r²SCAN gives a dilute Ca impurity in cubic Ti₃NbN₄ (titanium niobium nitride) (space group Pm3̄m) a solution energy of Ca of -1.30 eV, an enthalpy of solution of Ca at saturation of 0.57 eV and a V(cell with one Ca solute) − V(pristine cell) of 4.6 Å^3. r²SCAN gives a dilute Ca impurity in orthorhombic Nb₃C (niobium carbide) (space group Pmmn) a solution energy of Ca of 2.22 eV, an enthalpy of solution of Ca at saturation of 2.22 eV and a V(cell with one Ca solute) − V(pristine cell) of 7.4 Å^3. r²SCAN gives a dilute Ca impurity in rhombohedral MgZr₂N (magnesium zirconium nitride) (space group R3̄m) a solution energy of Ca of 0.66 eV, an enthalpy of solution of Ca at saturation of 1.05 eV and a V(cell with one Ca solute) − V(pristine cell) of 4.9 Å^3.